Simulation summary

transition-state theory on optB88-vdW//r2SCAN+rVV10 gives the reaction Ru(tmm)(CO)3 → Ru(tmm)(CO)2* + CO* (Ru(tmm)(CO)3 = tricarbonyl(trimethylenemethane)ruthenium) at a full inhibitor layer of 1-hexyne (bound by BuCCH → C6H9* + ½ H2; 6.1 per nm²) on bare Cu(111) (1.48 nm² cell, gas at 10 Pa) (remark: not checked against measurements; a surface atom is drawn up, over an unknown barrier; from a constrained structure, not a true saddle; its electronic state is in doubt; the final products' energy is unknown; with estimated vibrations) a log10 of the net turnover frequency in s⁻¹ at 150 °C, neglecting competing reactions of -35.9, a log10 of the net turnover frequency in s⁻¹ at 250 °C, neglecting competing reactions of -29.3 and a log10 of the net turnover frequency in s⁻¹ at 350 °C, neglecting competing reactions of -24.7.

transition-state theory on optB88-vdW//r2SCAN+rVV10 predicts that the reaction Hf(NMe2)4 → HfC8H24N4(H)* (in which the surface's O-H bond parts, with what it took from the surface in brackets; Hf(NMe2)4 = tetrakis(dimethylamido)hafnium) at a full inhibitor layer of butanoic acid (bound by nPrCOOH + OH* → C4H7O2* + H2O; 5.0 per nm²), less one molecule per cell, on non-crystalline HfO₂ with 6.7 surface OH groups per square nanometer (surface cell area 1.19 nm², p = 10 Pa) (remark: not checked against measurements; a product has no bond to the surface, and might desorb; one patch of a glass that a learned potential made; the product can fall back, so it assumes a further step that takes 1 s; with estimated vibrations) has a log10 of the net turnover frequency in s⁻¹ at 150 °C, neglecting competing reactions of -17.8, a log10 of the net turnover frequency in s⁻¹ at 250 °C, neglecting competing reactions of -18.3 and a log10 of the net turnover frequency in s⁻¹ at 350 °C, neglecting competing reactions of -18.7.

transition-state theory on optB88-vdW//r2SCAN+rVV10 predicts that the reaction [C4H9S]* + RuCpEt(CO)2 → [C4H9S]Ru(C5H5)Et(CO)* + CO (RuCpEt(CO)2 = dicarbonyl(cyclopentadienyl)(ethyl)ruthenium) at a full inhibitor layer of butanethiol (bound by BuSH → C4H9S* + ½ H2; 5.6 per nm²) on bare TiN(100) (1.78 nm² cell, gas at 10 Pa) (remark: not checked against measurements; from a constrained structure, not a true saddle; its electronic state is in doubt; the final products' energy is unknown; the reference layer relaxed to a lower form; with estimated vibrations) has a log10 of the net turnover frequency in s⁻¹ at 150 °C, neglecting competing reactions of -60.8, a log10 of the net turnover frequency in s⁻¹ at 250 °C, neglecting competing reactions of -49.6 and a log10 of the net turnover frequency in s⁻¹ at 350 °C, neglecting competing reactions of -41.9.

transition-state theory on r2SCAN+rVV10 predicts that the reaction MoOF4 → MoOF3* + F* at a full inhibitor layer of acetic acid (bound by AcOH → C2H3O* + O* + ½ H2; 3.9 per nm²) on bare Mo(110) slab (surface cell area 1.54 nm², p = 10 Pa) (remark: not checked against measurements; the product can fall back, so it assumes a further step that takes 1 s; with estimated vibrations) has a log10 of the net turnover frequency in s⁻¹ at 250 °C, neglecting competing reactions of -1.2, a log10 of the net turnover frequency in s⁻¹ at 400 °C, neglecting competing reactions of -1.0 and a log10 of the net turnover frequency in s⁻¹ at 550 °C, neglecting competing reactions of -2.4.

transition-state theory on rev-vdW-DF2//r2SCAN+rVV10 gives the reaction MoO2Cl2 → MoOCl2* + O* at a full inhibitor layer of pyridine (bound by pyridine → C5H4N* + ½ H2; 5.2 per nm²) on bare cubic TaN(100), distorted (surface cell area 1.54 nm², p = 10 Pa) (remark: not checked against measurements; the adsorbed precursor is ionized, so this holds only at about one per cell; the ideal slab's distortion is peculiar to this cell; the product can fall back, so it assumes a further step that takes 1 s; the reference layer relaxed to a lower form; with estimated vibrations) a log10 of the net turnover frequency in s⁻¹ at 250 °C, neglecting competing reactions of -12.0, a log10 of the net turnover frequency in s⁻¹ at 400 °C, neglecting competing reactions of -11.8 and a log10 of the net turnover frequency in s⁻¹ at 550 °C, neglecting competing reactions of -12.4.

transition-state theory on rev-vdW-DF2//r2SCAN+rVV10 predicts that the reaction MoOF4 → MoF4* + O* at a full inhibitor layer of butanethiol (bound by BuSH → C4H9S* + ½ H2; 6.1 per nm²), less one molecule per cell, on bare W(110) slab (surface cell area 1.48 nm², p = 10 Pa) (remark: not checked against measurements; from a constrained structure, not a true saddle; the adsorbed precursor is ionized, so this holds only at about one per cell; the rate leaves out the wait in a deeper state, so may be far too fast; the reference layer relaxed to a lower form; the top may be a constrained point on the way into the layer; with estimated vibrations) has a log10 of the net turnover frequency in s⁻¹ at 250 °C, neglecting competing reactions of 4.2, a log10 of the net turnover frequency in s⁻¹ at 400 °C, neglecting competing reactions of 4.2 and a log10 of the net turnover frequency in s⁻¹ at 550 °C, neglecting competing reactions of 4.1.

transition-state theory on ωB97M-V//r2SCAN+rVV10 gives the reaction C2H2N3* + H2O → triazole + OH* at a full inhibitor layer of 1,2,4-triazole (bound by triazole + NH2* → C2H2N3* + NH3; 3.4 per nm²) on amorphous Si3N4 with 4.3 NH2 and 4.3 NH per nm² (1.16 nm² cell, gas at 10 Pa) (remark: r2SCAN+rVV10 missed its lab check on layers' densities and losses; a higher saddle may lie on the way; a lower path may exist; its edge-sharing tetrahedra may be unusually reactive; one patch of a glass that a learned potential made; the loss may only thin the layer; the slab has a lower form) a log10 of the net turnover frequency in s⁻¹ at 150 °C, neglecting competing reactions of -19.8, a log10 of the net turnover frequency in s⁻¹ at 250 °C, neglecting competing reactions of -16.1, a log10 of the net turnover frequency in s⁻¹ at 350 °C, neglecting competing reactions of -13.5 and a log10 of the net turnover frequency in s⁻¹ at 450 °C, neglecting competing reactions of -11.6.

transition-state theory on HSE06-D3(BJ)//r2SCAN+rVV10 gives the reaction O-H* + HfCl4 → O-HfCl3* + HCl at a full inhibitor layer of 3-hexyne (bound by hexyne + H* → C6H11*; 2.8 per nm²), less one molecule per cell, on Co native oxide surface model: wurtzite CoO(0001), 5.7 OH/nm², all bridging (surface cell area 1.40 nm², p = 10 Pa) (remark: not checked against measurements; from a constrained structure, not a true saddle; the products lie above the transition state; with estimated vibrations) a log10 of the net turnover frequency in s⁻¹ at 150 °C, neglecting competing reactions of -0.6, a log10 of the net turnover frequency in s⁻¹ at 250 °C, neglecting competing reactions of 2.0 and a log10 of the net turnover frequency in s⁻¹ at 350 °C, neglecting competing reactions of 3.6.

transition-state theory on r2SCAN+rVV10 predicts that the reaction Mo(NMe2)3* + H2 → MoH(NMe2)2* + HNMe2 on methylated amorphous SiO2 (a model of SiOCH), with 2.8 Si-CH3 and 1.4 OH per nm², carrying the product of O-H* + Mo(NMe2)4 → O-Mo(NMe2)3* + HNMe2 (1.45 nm² cell, gas at 10 Pa) (remark: not checked against measurements; a bond of the adsorbed molecule is much longer than in the gas; a structure isn't fully relaxed; one patch of a glass that a learned potential made; the reference surface isn't in its lowest form; the reference surface relaxed to a lower form; the slab may have a lower form) has a log10 of the net turnover frequency in s⁻¹ at 150 °C, neglecting competing reactions of -9.5, a log10 of the net turnover frequency in s⁻¹ at 250 °C, neglecting competing reactions of -7.3, a log10 of the net turnover frequency in s⁻¹ at 350 °C, neglecting competing reactions of -5.8 and a log10 of the net turnover frequency in s⁻¹ at 450 °C, neglecting competing reactions of -4.8.

transition-state theory on rev-vdW-DF2//r2SCAN+rVV10 gives the reaction [C8H18O3P]* + Mo(CO)6 → [C8H18O3P]Mo(CO)5* + CO at a full inhibitor layer of octylphosphonic acid (bound by OctPO3H2 → OctPO3H2*; 4.5 per nm²), less one molecule per cell, on non-crystalline Al₂O₃ with 7.2 surface OH groups per square nanometer (surface cell area 1.11 nm², p = 10 Pa) (remark: not checked against measurements; one patch of a glass that a learned potential made; the reference layer relaxed to a lower form; the slab has a lower form; with estimated vibrations) a log10 of the net turnover frequency in s⁻¹ at 150 °C, neglecting competing reactions of -18.4, a log10 of the net turnover frequency in s⁻¹ at 250 °C, neglecting competing reactions of -14.9 and a log10 of the net turnover frequency in s⁻¹ at 350 °C, neglecting competing reactions of -12.6.

transition-state theory on optB88-vdW//r2SCAN+rVV10 gives the reaction [C8H18O3P]* + HfCl4 → Cl* + [C8H18O3P]HfCl3* at a full inhibitor layer of octylphosphonic acid (bound by OctPO3H2 → PC8H18O3* + ½ H2; 5.7 per nm²) on bare Ru(0001) slab (surface cell area 1.57 nm², p = 10 Pa) (remark: not checked against measurements; a lower path may exist; from a constrained structure, not a true saddle; the final products' energy is unknown; the top may be a constrained point on the way into the layer; with estimated vibrations) a log10 of the net turnover frequency in s⁻¹ at 150 °C, neglecting competing reactions of -41.5, a log10 of the net turnover frequency in s⁻¹ at 250 °C, neglecting competing reactions of -33.6 and a log10 of the net turnover frequency in s⁻¹ at 350 °C, neglecting competing reactions of -28.2.

transition-state theory on r2SCAN+rVV10 gives the reaction Mo(PhEt)* + H2 → MoH(PhEt)* + H* (with that H on an atom that held the fragment) on amorphous WO3 with 4.1 OH per nm² (a model of tungsten's native oxide), carrying the product of Mo(PhEt)2 → Mo(PhEt)* + PhEt (1.46 nm² cell, gas at 10 Pa) (remark: not checked against measurements; a higher saddle may lie on the way; a lower path may exist; a spin crossing wasn't calculated; one patch of a glass that a learned potential made; the path runs on past a lower product; the precursor's own reaction is doubtful; the product can fall back, so it assumes a further step that takes 1 s; with estimated vibrations) a log10 of the net turnover frequency in s⁻¹ at 150 °C, neglecting competing reactions of -13.6, a log10 of the net turnover frequency in s⁻¹ at 250 °C, neglecting competing reactions of -12.9, a log10 of the net turnover frequency in s⁻¹ at 350 °C, neglecting competing reactions of -12.4 and a log10 of the net turnover frequency in s⁻¹ at 450 °C, neglecting competing reactions of -12.0.

transition-state theory on optB88-vdW//r2SCAN+rVV10 predicts that the reaction C6H9* + H2O → hexyne + OH* at a full inhibitor layer of 3-hexyne (bound by hexyne → C6H9* + ½ H2; 3.4 per nm²) on bare Co(0001) slab (surface cell area 1.47 nm², p = 10 Pa) (remark: r2SCAN+rVV10 missed its lab check on layers' densities and losses; a higher saddle may lie on the way; the loss may only thin the layer) has a log10 of the net turnover frequency in s⁻¹ at 150 °C, neglecting competing reactions of -7.7, a log10 of the net turnover frequency in s⁻¹ at 250 °C, neglecting competing reactions of -6.0, a log10 of the net turnover frequency in s⁻¹ at 350 °C, neglecting competing reactions of -4.9 and a log10 of the net turnover frequency in s⁻¹ at 450 °C, neglecting competing reactions of -4.0.

transition-state theory on r2SCAN+rVV10 gives the reaction O-H* + MoO2Br2 → O-MoOBr2(OH)* on disordered RuO₂ layer on Ru(0001), with 3.8 OH per nm² (a model of ruthenium's native oxide) (surface cell area 1.57 nm², p = 10 Pa) (remark: this method missed its lab check on sticking probabilities; a structure isn't fully relaxed; includes a change of the surface's moments; one patch of a glass that a learned potential made; other bonds change too; the adsorbed molecule has a nearly broken bond; the product can fall back, so it assumes a further step that takes 1 s; with estimated vibrations) a log10 of the net turnover frequency in s⁻¹ at 150 °C, neglecting competing reactions of -13.6, a log10 of the net turnover frequency in s⁻¹ at 250 °C, neglecting competing reactions of -10.9, a log10 of the net turnover frequency in s⁻¹ at 350 °C, neglecting competing reactions of -9.1 and a log10 of the net turnover frequency in s⁻¹ at 450 °C, neglecting competing reactions of -7.8.